[HSE06 hybrid DFT] CsLaCdS3 (space group Cmcm, No. 63): computed E_gap = 3.66 eV
[HSE12s] LiIn2S3I (space group Cm, No. 8): computed E_gap = 2.36 eV
[r2SCAN meta-GGA] ordered SnS0.5Se0.25Te0.25 (space group R3m, No. 160), using the Pb4S2SeTe cell parameters: computed E_gap = 0.42 eV
[PBE0] SnSiO4 (space group Pmmm): computed E_gap = 4.32 eV
[HSEsol] LiFeHfZrO6 (space group R3, No. 146): computed E_gap = 3.70 eV
[HSE06 hybrid DFT] HfCrRuAl (space group F-43m), spins parallel: computed E_gap = 0.66 eV
[DFT (PBEsol)] YSc2Pd3 (space group P4/mmm), at 2.5 GPa: computed E_gap = 0.00 eV
[HSE06 hybrid DFT] B1 lanthanum nitride, under 9 GPa pressure (remark: doubtful: the result may have an error that comes from the set-up or the analysis): computed E_gap = 0.47 eV
[HSE06 hybrid DFT] alpha-nickel molybdate: computed E_gap = 4.18 eV [lab value: optical gap = 2.81 eV (powder, UV-Vis diffuse reflectance)]
[TPSSh] SnGe2SeTe2 (space group Immm, No. 71): computed E_gap = 0.47 eV
[HSE06+D3] BiCl3 (space group Pmmn): computed E_gap = 4.22 eV
[DFT (PBEsol)] Cu2MnSbS4 (space group Fmm2), spins parallel: computed E_gap = 0.00 eV